At the HSE06 level, triclinic copper(II) tungstate(1 1 0) surface (t_film = 6.9 Å) (remark: not the ground state) shows a surface energy of 0.7 J/m². At the HSE06 level, Sr2Ti2AsSbOF2(1 0 0) surface (I4mm, #107) (t_film = 6.1 Å) (remark: doubtful: it includes the strain energy of another functional's geometry) shows a surface energy of 1.0 J/m². According to PBEsol, the (100) surface of BaCaGe (Pnma) (4.2 Å film) has a surface energy of 0.6 J/m². At the PBEsol level, the (110) surface of Ca4AgCuN2 (Amm2) (7.1 Å film) shows a surface energy of 1.1 J/m². According to HSE06, the (110) surface of Pd5CuIn4 (P4/mmm) (9.1 Å film) (remark: doubtful: it includes the strain energy of another functional's geometry) has a surface energy of 0.9 J/m². At the HISS+SOC level, the (10-10) surface of ScRuSi (P-62m) (5.9 Å film) (remark: doubtful: it includes the strain energy of another functional's geometry) shows a surface energy of 2.6 J/m². According to PET-OMAD-S (machine-learned potential), the (11-20) surface of Ti4GaAlN2 (P-6m2) (4.5 Å film) has a surface energy of 2.3 J/m². At the MS1 level, SrMgAu(0 0 1) surface (Pnma, #62) (t_film = 13.4 Å) (remark: doubtful: it includes the strain energy of another functional's geometry) shows a surface energy of 0.7 J/m². At the HSE06 level, the (11-20) surface of Ti2Ta2Ru3Cu (R3m) (10.9 Å film) (remark: doubtful: it includes the strain energy of another functional's geometry) shows a surface energy of 2.3 J/m². At the BEEF-vdW level, Ca2Pt2Cd(0 1 0) surface (Immm, #71) (t_film = 11.6 Å) (remark: doubtful: it includes the strain energy of another functional's geometry) shows a surface energy of 0.9 J/m². At the optPBE-vdW level, ordered Cd0.8Zn0.2Se0.4Te0.6(11-20) surface (R3m, #160) (t_film = 6.6 Å) (remark: doubtful: it includes the strain energy of another functional's geometry) shows a surface energy of 0.3 J/m². At the r2SCAN level, MnP-type platinum monogermanide(1 1 0) surface (t_film = 7.8 Å) shows a surface energy of 1.3 J/m². At the HSE06 level, RhAgTe4(1 0 0) surface (P2/m, #10) (t_film = 10.2 Å) (remark: doubtful: it includes the strain energy of another functional's geometry) shows a surface energy of 0.3 J/m². At the LDA (VWN) level, Au3Cu(1 0 0) surface (I4/mmm, #139) (t_film = 9.9 Å) (remark: doubtful: it includes the strain energy of another functional's geometry) shows a surface energy of 1.5 J/m². According to mBEEF, Sr2Au2Sb(1 0 0) surface (Immm, #71) (t_film = 11.4 Å) (remark: doubtful: it includes the strain energy of another functional's geometry) has a surface energy of 0.6 J/m². At the SevenNet-l3i5 (machine-learned potential) level, the (11-20) surface of La2PdAgGe2 (P-6m2) (11.0 Å film) shows a surface energy of 1.0 J/m². At the r2SCAN+rVV10 level, HfWO4(1 0 0) surface (P4/nmm, #129) (t_film = 7.1 Å) (remark: doubtful: it includes the strain energy of another functional's geometry) shows a surface energy of 1.5 J/m². At the r2SCAN+SOC level, the (10-11) surface of Ba2Au3 (R-3m) (12.2 Å film) shows a surface energy of 0.7 J/m². At the EAM (force field) level, Ag5Cu(10-10) surface (P-3m1, #164) (t_film = 12.3 Å) shows a surface energy of 1.0 J/m². According to PBEsol, CsGdTe4(1 0 0) surface (P4/nbm, #125) (t_film = 10.2 Å) has a surface energy of 0.4 J/m². At the HSE06 level, the (100) surface of VZnGa2 (I-4m2) (7.3 Å film) (remark: doubtful: it includes the strain energy of another functional's geometry) shows a surface energy of 1.9 J/m². At the SCAN level, BaZrNb2O8(10-10) surface (P-3m1, #164) (t_film = 5.1 Å) (remark: doubtful: it includes the strain energy of another functional's geometry) shows a surface energy of 1.8 J/m². At the HISS level, MgTaRh2(1 0 0) surface (I4/mmm, #139) (t_film = 4.2 Å) (remark: doubtful: it includes the strain energy of another functional's geometry) shows a surface energy of 2.0 J/m². According to PET-OMat-S (machine-learned potential), Zr2CrZn(1 1 0) surface (P4/mmm, #123) (t_film = 4.6 Å) has a surface energy of 1.5 J/m².